crystal & symmetry & system & method & largest displacement magnitude among host-lattice atoms [Å] \\
\hline
orthorhombic Hg$_{3}$CdSeTe$_{3}$ & Pmm2 & neutral Cd$_{\mathrm{i}}$ defect, supercell size: 32 atoms & GGA-PBEsol & 3.067 \\
trigonal AlIn$_{2}$Sb$_{3}$ & P3m1 & neutral F$_{\mathrm{i}}$ defect, supercell size: 24 atoms & GGA-PBEsol & 0.588 \\
trigonal ZrHfS$_{4}$ & P$\bar{3}$m1 & neutral Hf$_{\mathrm{i}}$ defect, supercell size: 36 atoms & PBE+D3(BJ) & 0.124 \\
GeAs & I4mm & neutral Ge interstitial, 32-atom cell & GGA-PBE & 0.560 \\
RuTe2 & Pa-3 & neutral O interstitial, 24-atom cell & r²SCAN & 0.580 \\
hexagonal CsMgCl3 & P63/mmc & neutral Cs interstitial, 30-atom cell & GGA-PBE & 2.396 \\
triclinic Ga$_{3}$InP$_{3}$As & P1 & neutral In$_{\mathrm{i}}$ defect, supercell size: 32 atoms & r²SCAN & 1.680 \\
cubic ZnY$_{2}$S$_{4}$ & Fd$\bar{3}$m & neutral Va$_{\mathrm{S}}$ defect, supercell size: 28 atoms & r²SCAN & 1.189 \\
monoclinic Cd$_{2}$AsP$_{3}$ & C2 & neutral P$_{\mathrm{i}}$ defect, supercell size: 24 atoms & GGA-PBEsol & 1.757 \\
rhombohedral B$_{5}$P$_{3}$As$_{2}$ & R3m & neutral B$_{\mathrm{i}}$ defect, supercell size: 40 atoms & r²SCAN & 0.775 \\
Ca2NBr & R-3m & neutral Br interstitial, under +2.25% of biaxial strain in the (0001) plane (on the ordered crystal's own axes), 28-atom cell & GGA-PBEsol & 0.503 \\
pyrite-type silicon diarsenide & - & neutral C$_{\mathrm{i}}$ defect, supercell size: 24 atoms & GGA-PBE & 0.750 \\
orthorhombic Mo$_{2}$SBr$_{2}$ & Cmcm & neutral S$_{\mathrm{i}}$ defect, supercell size: 30 atoms & r2SCAN+D3(BJ) & 1.536 \\
orthorhombic SiGe & Imm2 & neutral H$_{\mathrm{i}}$ defect, supercell size: 32 atoms & GGA-PBEsol & 0.743 \\
rhombohedral In$_{3}$Te$_{4}$ & R$\bar{3}$m & neutral Te$_{\mathrm{i}}$ defect, supercell size: 28 atoms & PBE+D3(BJ) & 0.629 \\
rock-salt lead selenide & Fm$\bar{3}$m & neutral Pb$_{\mathrm{i}}$ defect, supercell size: 32 atoms & GGA-PBEsol & 0.473 \\